Calculated properties

With r²SCAN, we obtain for MgBeAl₂Si₂N₆ [P1] a formation energy per atom of -1.42 eV/atom.
With r2SCAN+rVV10, we obtain for the (001) surface plane of KSc₃O₅ [P2₁/m] a γ_surf of 0.99 J/m^2.
Calculations on La₃Sb₅O₁₂ [I4̄3m] with r²SCAN yield a net magnetic moment μ of 0.00 μB/atom.
Calculations on GeSi₃₅C₃₆ [P3m1] with r²SCAN yield an ε∞ (r2SCAN) of 6.65.